DFT results

- SrAl4O7 in C2/c, P substituting for Al (site 2 of 2), 1 in 16: r2SCAN energy of substitution 5.26 eV
- Nb1 O6 Sr2 V1 in C2/m, monoclinic: PBEsol lattice constant a 9.599 Å, lattice parameter b 5.541 Å, unit-cell parameter c 5.542 Å
- Al3 B5 N5 P3 in Cm, monoclinic, two-dimensional (2D) nanosheet, 1 layer: mTASK (remark: doubtful) valence band maximum below the vacuum level 4.51 eV
- Br4 Cl2 Pd1 Tl2 in I4/mmm, tetragonal: mTASK (remark: doubtful) mh* (harmonic average over directions) 1.254 m0
- Ag2 P4 Sr3 Zn2 in P3̄m1, trigonal, substitutional arsenic on the phosphorus site (AsP) (3-fold site), 1 in 12: PBEsol energy of substitution 0.13 eV
- Rb2 S4 Sn1 Th1 in P2/m, monoclinic, neutral rubidium vacancy defect (VRb) (site 1 of 2), 32-atom cell: r2SCAN average outward displacement of the defect's nearest neighbors 0.088 Å, greatest distance moved by any host atom 0.114 Å
- Ru3 V1 in P6₃/mmc, hexagonal: r2SCAN+SOC computed band gap 0.00 eV
- As2 Mg1 in Cmce, orthorhombic: PBEsol cell volume per atom 21.3 Å3/atom
- ordered W₁.₅Mo₁.₅Al in Pmm2, orthorhombic, substitutional hafnium on the tungsten site (HfW) (site 1 of 2), 1 in 12: HSE06 energy of substitution -0.04 eV
- Ba1 Ga3 Mg1 in I4̄m2, tetragonal, neutral antisite barium on the magnesium sublattice (BaMg), 25-atom cell: r2SCAN DOS near EF (about ±0.4 eV) 0.366 states/eV per atom
- In3 La5(101) in I4/mcm, tetragonal, 11.0 Å film: HSE06 DOS near EF (about ±0.2 eV) 0.804 states/eV per atom
- Ag1 Ge1 In1 O4(100) in I4̄, tetragonal, 8.1 Å film: r2SCAN valence band maximum below the vacuum level 7.27 eV